Trimethylaluminium adsorbed on pristine Co(0001) (0.84 nm² supercell, gas pressure 10 Pa) was studied in transition-state theory on optB88-vdW//r2SCAN+rVV10 (remark: not checked against measurements; a lower, reacted state exists; the adsorbed molecule has a nearly broken bond), where its log10 of the equilibrium fractional coverage by the intact molecule, ignoring reactions (250 °C) equals -1.7. An O atom (bonded to 1 In and 2 Ga; 2.43 Å from the defect) at interstitial H (charge -1; as a hydroxyl; nearest metals Ga at 2.4 Å, Ga at 2.7 Å, In at 2.7 Å, Ga at 2.8 Å and Ga at 3.1 Å) in amorphous InGaZnO_x (In/Ga/Zn molar ratio 2/1/1) was studied in r²SCAN (remark: not checked against measurements; a learned potential made the glass; the structure isn't a minimum in HSE06; it may ionize in a larger cell; metals trap two of the electrons, and in HSE06 such forms are almost never as stable as charge +1; without the cell's charged background, about 0.2 eV higher per unit of positive charge; with the core hole its sign may differ), where its initial-state O 1s binding-energy shift (relative to its element's mean in the defect-free film) equals -0.47 eV and its initial-state O 1s binding-energy shift (relative to the same atom without the defect) equals -0.03 eV. The reaction SiHCl(g) → SiHCl* (addition to dangling bonds; the Si atom bridges the two sites) at two bonded surface atoms (bare Si and bare Si) on H-terminated Si(110) except at the reaction site (1.25 nm² surface cell) was studied in HSE06-D3(BJ)//r2SCAN+rVV10 (remark: not checked against measurements), where its reaction energy (from the separated reactants to the product) equals -3.04 eV. Within DD-RSH-CAM, C at the Ta position (CTa) in ferroelectric lithium tantalate (space group #161) is found to have a distance from the C atom to its nearest neighbour, O (charge +3) of 1.27 Å, a displacement of the C atom from the lattice site (charge +3) of 1.18 Å, a distance from the C atom to its nearest neighbour, O (charge -1) of 1.27 Å and a displacement of the C atom from the lattice site (charge -1) of 1.13 Å. gaseous Se(iBu)Cl was studied in PBE0-D3(BJ), where its Se-C distance (centre to ligand) equals 1.943 Å, its Se-Cl distance (centre to ligand) equals 2.166 Å, its intrinsic atomic orbital charge on the central Se equals 0.26 e and its Bader charge on the central Se equals 0.38 e. the perovskite compound CaTiO3 ((001) film at +3% biaxial strain, space group Pmn21) was studied in r2SCAN+rVV10 (remark: not checked against measurements), where its strain energy relative to the stress-free cell equals 85.4 meV per formula unit and its mean in-plane stress (positive if tensile) equals 7.1 GPa. Within transition-state theory on optB88-vdW//r2SCAN+rVV10, the reaction O-H* + MoO2Cl2 → O-MoO2Cl* + HCl at a full inhibitor layer of pinacolborane (bound by HBpin + H* → BC6H12O2* + H2; 2.8 per nm²), less one molecule per cell, on amorphous SiO2 with 4.1 OH per nm² (1.45 nm² cell, gas at 10 Pa) (remark: not checked against measurements; one patch of a glass that a learned potential made; the slab has a lower form; with estimated vibrations) is found to have a log10 of the net rate per site in s⁻¹, ignoring competing reactions (250 °C) of 0.0, a log10 of the net rate per site in s⁻¹, ignoring competing reactions (400 °C) of -0.2 and a log10 of the net rate per site in s⁻¹, ignoring competing reactions (550 °C) of -0.3. The reaction H(g) → H(surface) on initially bare wurtzite ZnO(10-10), after adsorbing 4.5 H per nm² (1.34 nm² cell) was studied in rev-vdW-DF2//r2SCAN+rVV10 (remark: not checked against measurements), where its mean reaction energy (from zero up to this coverage) equals -2.67 eV. the second transition state in the aqueous cleavage of the Si-O bond of SiF3-OGe(OH)3 (a cluster model of SiGe's oxide) by HF with H3O⁺ (3 further explicit waters, etchant at 1 mol/L, its parts already together, associative path; at this point: Si-O forms) was studied in B3LYP-D4/C-PCM, where its Si-O distance (bond to the leaving group) equals 1.724 Å, its magnitude of the imaginary frequency equals 42 cm-1, its Si-O distance (forming bond) equals 2.826 Å and its angle between the forming bond and the bond to the leaving group equals 77 degrees. gaseous LaCp (name: (cyclopentadienyl)lanthanum) was studied in ωB97M-V//ωB97X-D3(BJ), where its La 5d share of the extra electron's orbital in the relaxed anion equals 73 %, its La 6s share of the extra electron's orbital in the relaxed anion equals 12 %, its C 2p share of the extra electron's orbital in the relaxed anion equals 8 %, its share of the extra electron's orbital in the relaxed anion that lies outside the free atoms' occupied shells equals 8 % and its root-mean-square radius of the extra electron's orbital in the relaxed anion equals 2.2 Å. Within rev-vdW-DF2, the reaction CH3NHCH2CH2* → CH3NHCH2CH* + H* on Ni(111) (remark: not checked against measurements) is found to have a reaction energy (each species adsorbed separately) of -0.17 eV. Within rev-vdW-DF2, MoO(HCl)(NH2) adsorbed on the Mo/N-terminated (001) surface of β-Mo2N (remark: this method missed its lab check; some starts fell apart, so it may be short-lived) is found to have a formation energy (against Mo(s), HCl(g), NH3(g), H2O(g) and H2(g)) of -1.48 eV. the reaction Al(C2H5)2Cl* → Al(C2H5)2* + Cl* on Al-terminated γ-TiAl(110) was studied in optB88-vdW//rev-vdW-DF2 (remark: the same calculation in rev-vdW-DF2 missed its lab check; a reactant or product has no intact minimum), where its activation barrier from the adsorbed reactant equals 0.23 eV and its energy of the transition state relative to the gas-phase reactant equals -1.26 eV. Within RPBE, the coincidence interface of tetragonal WSi2(110) with N-terminated TiN(111) (surface cell ratio 4:9, misorientation 0.2°, ε1 = 1.2% and ε2 = 0.4% in TiN) (remark: the same calculation in r2SCAN missed its lab check; an idealized interface; a lower structure may exist) is found to have a work of adhesion of 1.96 J/m² and a work of separation (each face keeping its interfacial atoms) of 2.57 J/m². Within HSE06 on r2SCAN geometries, a Ga atom (bonded to 4 O; 3.99 Å from the defect) at interstitial H (charge -1; as a hydroxyl; nearest metals Ga at 2.6 Å, Ga at 2.6 Å, In at 2.8 Å, Ga at 3.1 Å and Ga at 3.1 Å) in amorphous In-Ga-O with In:Ga = 1:5 (remark: such values missed their lab check; a learned potential made the glass; metals trap two of the electrons, and in HSE06 such forms are almost never as stable as charge +1) is found to have a quadrupole coupling C_Q of ⁷¹Ga of 16.9 MHz. amorphous indium gallium zinc oxide (In:Ga:Zn = 5:1:3 in atomic ratio) with interstitial hydrogen (structure 1, 168 atoms per cell, E_F = E_C, μ = ½E(H2)) was studied in r²SCAN (remark: a learned potential made the glass; not checked against measurements), where its formation energy at the most stable site (charge +1) equals -1.47 eV, its formation energy at the most stable site (charge -1, counting only the hydride at -1) equals 0.57 eV and its formation energy at the most stable site (charge -1, as a hydroxyl beside two trapped electrons) equals 0.71 eV. Within scalar-relativistic MP2, a two-atom system of uncharged V and Rb in free space (spin treatment: unrestricted, state: lowest found) (remark: less sure, as one determinant describes the pair poorly; unlike r2SCAN's) is found to have a net number of unpaired spins (2 Å apart) of 4, a net number of unpaired spins (2.2 Å apart) of 4 and a net number of unpaired spins (2.4 Å apart) of 4. a single P dopant replacing a host atom 2.1 Å under the Ru(0001) surface was studied in rev-vdW-DF2 (remark: this method missed its lab check on pure metals), where its substitution energy (P taken from gaseous PH3 minus 3/2 H2, Ru returned to solid Ru) equals 0.00 eV and its segregation energy (from the like site 4.2 Å deep, negative if this site is favored) equals -0.27 eV. Within r²SCAN, Ga2O3 (space group C2/m) (β-gallia-type structure, axes b < c < a, β = 104°, in uniaxial strain normal to (100), lateral lattice held) (remark: past the first instability in r2SCAN) is found to have a strain energy (at 9% tensile strain) of 51.0 meV/atom, a strain energy (at 9.8% tensile strain) of 58.1 meV/atom, a strain energy (at 10.5% tensile strain) of 65.0 meV/atom and a strain energy (at 12% tensile strain) of 76.8 meV/atom. Within r2SCAN-D4//ωB97X-D3(BJ), the gas-phase dissociative ionization e⁻ + Hf(NH2)2(NMe2)2 → Hf(NH2)2(NMe2) + NMe2⁺ + 2 e⁻ (remark: not checked against measurements; a ground state's spin is unsure; the ion is taken intact, though it has a lower isomer) is found to have a thermochemical threshold energy at 0 K of 12.40 eV. acetic acid adsorbed on bare monoclinic HfO2(001) (coverage 0.95 per nm², intact) was studied in RPA@PBEsol//r2SCAN+rVV10 (remark: not checked against measurements; the surface is metastable, as it has a lower form; at best metastable, as a reacted form is lower in r2SCAN+rVV10; a bond of the surface opens), where its adsorption energy (negative if bound) equals -2.75 eV. Within scalar-relativistic Hartree-Fock, an isolated pair of neutral Cu and Rb atoms (lowest electronic state found, relative to the separate atoms) (remark: not checked against measurements) is found to have an interaction energy (0.6 Å apart) of 969.1 eV, an interaction energy (0.7 Å apart) of 550.4 eV, an interaction energy (0.8 Å apart) of 310.1 eV, an interaction energy (0.9 Å apart) of 183.6 eV, an interaction energy (1 Å apart) of 113.8 eV and an interaction energy (1.1 Å apart) of 73.07 eV. Within LAK on r2SCAN geometries, an O atom (bonded to 1 In, 1 Ga and 1 Zn at 1.82 to 2.19 Å) in amorphous InGaZnO4 with a low mass density of 4.75 g cm⁻³ (defect-free, melt-quenched sample 1) (remark: such values missed their lab check; a learned potential made the glass) is found to have a quadrupole coupling C_Q of ¹⁷O of 4.75 MHz. Within HSE, Ge on Si's site with added H near the interface of amorphous SiO2 on amorphous InGaZnO4 (model 2) (2.5 Å into the amorphous SiO2 from interface 1) (remark: one site in one model; shallow levels aren't counted) is found to have a stable charge across the gap of amorphous InGaZnO4 of 1 e. Within r²SCAN, an In atom (neighbours O at 2.12, 2.13, 2.16, 2.23, 2.28 and 2.28 Å; nearest metal In at 2.97 Å) in amorphous In-Zn oxide (In:Zn = 5:1) (defect-free, quenched sample 2) (remark: not checked against measurements; a learned potential made the glass) is found to have an initial-state In 1s binding-energy shift (relative to its element's mean in the defect-free film) of 0.00 eV. Within GGA-PBEsol, Y-substituted polar orthorhombic Hf0.5Zr0.5O2 with Y on 12.5% of cation sites and 3.12% of the O sites vacant to compensate it (cell and ions relaxed to zero stress, single Hf14Zr14Y4O62 SQS cell) is found to have a mean static permittivity (at fixed strain) of 25.9, a static permittivity along the long axis a (at fixed strain) of 21.7, a static permittivity along b (at fixed strain) of 26.0 and a static permittivity along the polar axis c (at fixed strain) of 29.9. In–O bond cleavage in In(OH)2(H2O)-OIn(OH)2(H2O) (a cluster model of In2O3) by HCl in aqueous solution (1 M pre-complexed etchant, +3 explicit H2O, new metal-ligand bond forms first) was studied in PBE0-D3(BJ)/SMD//B3LYP-D4 (remark: this method missed its lab check; the metal has fewer neighbors than in many solids, so may react far more easily than its film; the metal may hold too few waters; ωB97M-V's barriers on metals are below measured ones; forms with a further bridge, which can be much lower, were left out), where its Gibbs energy barrier at 25 °C (largest rise from the reactants or any minimum reached first) equals 28.7 kJ/mol and its log10 of the Eyring rate per bond in s⁻¹ (25 °C, 1 mol/L of preassociated etchant) equals 7.8. Cu at the C position (CuC) in 4H-silicon carbide (space group #186) (4H, C(k) site, neutral charge state, 3 unpaired electrons, defect concentration 1×10²⁰ cm⁻³) was studied in PBEsol (partly with r2SCAN force constants) + T-matrix and Boltzmann transport (remark: the same calculation in r2SCAN missed its lab check; leaves out scattering by the defect's spin or reorientation; from a small supercell, whose images affect the defect strongly), where its mean phonon-defect scattering rate from the force-constant change alone (2 THz) equals 0.30 ns⁻¹, its mean phonon-defect scattering rate from the force-constant change alone (3 THz) equals 1.9 ns⁻¹, its mean phonon-defect scattering rate from the force-constant change alone (4 THz) equals 9.9 ns⁻¹, its mean phonon-defect scattering rate from the force-constant change alone (6 THz) equals 250 ns⁻¹, its mean phonon-defect scattering rate from the force-constant change alone (8 THz) equals 120 ns⁻¹ and its mean phonon-defect scattering rate from the force-constant change alone (12 THz) equals 110 ns⁻¹. A Cl atom (in AlCl2; bonded to Al, and to Rh of the surface) of reacted AlCl3 (split into AlCl2 (on Rh) and Cl (on Rh)) on bare Rh(111) surface (surface coverage 1.01 nm⁻²) was studied in r2SCAN ΔSCF on r2SCAN+rVV10 geometries (remark: not checked against measurements; other products may be lower), where its core-level Cl 2p3/2 binding-energy shift (relative to Cl bonded to Al in gaseous AlCl3, after adding the adsorbate-free surface's work function) equals -2.74 eV, its initial-state part of the Cl 2p3/2 shift (relative to Cl bonded to Al in gaseous AlCl3, after adding the adsorbate-free surface's work function) equals 0.34 eV and its final-state (screening) part of the Cl 2p3/2 shift (relative to Cl bonded to Al in gaseous AlCl3, after adding the adsorbate-free surface's work function) equals -3.08 eV. Be-doped rock-salt MgO (4 Be replacing Mg in 16 formula units) (one quasi-random cell, (111) film clamped to the lattice of VN, space group P1, pseudocubic axes a ≤ b ≤ c) was studied in r2SCAN+rVV10 (remark: not checked against measurements; for one orientation of the dopants), where its lattice constant a equals 4.093 Å, its lattice constant b equals 4.118 Å, its lattice constant c equals 4.193 Å, its volume per formula unit equals 17.66 Å³ and its largest deviation of a cell angle from 90° equals 2.0 degrees. the gas-phase dissociative ionization e⁻ + SnH3(NHMe) → SnH2(NHMe) + H⁺ + 2 e⁻ was studied in PBE0-D3(BJ)//ωB97X-D3(BJ) (remark: not checked against measurements), where its thermochemical threshold energy at 0 K equals 16.53 eV. the aqueous cleavage of the Si-N bond of Si(NH2)2F-NHSiH3 (a cluster model of silicon nitride) by water (helped by H2PO4⁻) (3 further explicit waters, etchant at 1 mol/L, an alternative to the lowest path found, associative path) was studied in LC-ωPBE-D3(BJ)/SMD//B3LYP-D4 (remark: this method missed its lab check; ωB97M-V's Si-N barriers are far below those from measured etch rates), where its Gibbs energy barrier at 25 °C (largest rise from the reactants or any minimum reached first) equals 45.6 kJ/mol.